Computed values

With r²SCAN+rVV10, we obtain for cubic Hg$_{3}$CdTe$_{4}$ (space group P$\bar{4}$3m) a density of 7.31 g/cm³, an energy above competing phases of 4 meV/atom, a cohesive energy of 1.92 eV/atom and a states at Fermi level of 0.00 per eV per atom.
With r²SCAN+rVV10, we obtain for MnCr2S4 (space group C2/m) a density of 3.97 g/cm³, an energy above competing phases of 24 meV/atom and a cohesive energy of 4.41 eV/atom.
With DFT (r2SCAN), we obtain for monoclinic Be$_{2}$Sn$_{2}$As$_{3}$P (space group C2) a density of 4.91 g/cm³ and an energy above competing phases of 3 meV/atom.
In the lab, YScO3 (Pnma) shows a density of 4.931 g/cm³ (perovskite, from unit-cell volume). Calculations on perovskite YScO$_{3}$ with DFT (r2SCAN) yield a density of 4.93 g/cm³, an energy above competing phases of 15 meV/atom and a cohesive energy of 7.19 eV/atom.
Calculations on tetragonal TlAs (space group P4/nmm) with r²SCAN+rVV10 yield a density of 9.27 g/cm³, an energy above competing phases of 279 meV/atom, a cohesive energy of 2.45 eV/atom and a states at Fermi level of 0.32 per eV per atom.
With r²SCAN+rVV10, we obtain for orthorhombic Ag$_{16}$Sn$_{7}$IrTe$_{8}$S$_{16}$ (space group Fmm2) a density of 5.63 g/cm³, an energy above competing phases of 110 meV/atom, a cohesive energy of 3.36 eV/atom and a states at Fermi level of 0.00 per eV per atom.
With DFT (r2SCAN), we obtain for Sc4N3 (space group R-3m) a density of 3.94 g/cm³, an energy above competing phases of 12 meV/atom, a cohesive energy of 6.23 eV/atom and a states at Fermi level of 0.25 per eV per atom.
With DFT (r2SCAN), we obtain for Ta2Al4C5 (space group R-3m) a density of 7.15 g/cm³, an energy above competing phases of 43 meV/atom, a cohesive energy of 6.55 eV/atom and a states at Fermi level of 0.13 per eV per atom.
Calculations on NiBe4Al (space group F-43m) with DFT (r2SCAN) yield a density of 3.74 g/cm³, an energy above competing phases of -46 meV/atom, a cohesive energy of 4.21 eV/atom and a states at Fermi level of 0.21 per eV per atom.
With DFT (r2SCAN), we obtain for orthorhombic Pd$_{5}$Cu$_{2}$Al (space group Pbam) a density of 10.28 g/cm³, an energy above competing phases of 8 meV/atom, a cohesive energy of 4.39 eV/atom and a states at Fermi level of 0.25 per eV per atom.
With DFT (r2SCAN), we obtain for orthorhombic MgIrIn (space group Pmmm) a density of 8.97 g/cm³, an energy above competing phases of 23 meV/atom, a cohesive energy of 4.13 eV/atom and a states at Fermi level of 0.30 per eV per atom.
Calculations on tetragonal MgPd$_{14}$Sn (space group P4/mmm) with DFT (r2SCAN) yield a density of 11.11 g/cm³, an energy above competing phases of 12 meV/atom, a cohesive energy of 4.15 eV/atom and a states at Fermi level of 1.06 per eV per atom.
Calculations on monoclinic C$_{2}$H$_{6}$O$_{2}$Se (space group C2/c) with r²SCAN+rVV10 yield a density of 2.15 g/cm³, an energy above competing phases of 220 meV/atom and a cohesive energy of 3.85 eV/atom.
With r²SCAN+U, we obtain for triclinic Li$_{3}$MnCr$_{2}$O$_{6}$ (space group P$\bar{1}$) a density of 4.29 g/cm³ and an energy above competing phases of 13 meV/atom.
Calculations on monoclinic PdSiS$_{3}$ (space group C2/m) with r²SCAN+rVV10 yield a density of 3.70 g/cm³, an energy above competing phases of 16 meV/atom and a cohesive energy of 4.32 eV/atom.
In the lab, Na2SnSe3 (monoclinic) shows a density of 3.92 g/cm³ (experimental density). With r²SCAN+rVV10, we obtain for Na2SnSe3 (space group P21/c) a density of 4.07 g/cm³, an energy above competing phases of 28 meV/atom and a cohesive energy of 3.23 eV/atom.